Hf4Ni4AlSn (No. 83) was studied in BLYP (remark: doubtful: it includes the strain energy of another functional's geometry), where its excess enthalpy over a mechanical mixture of P4/mbm Hf2Ni2Sn and P4/mbm Hf2Ni2Al equals -9.753 meV/atom.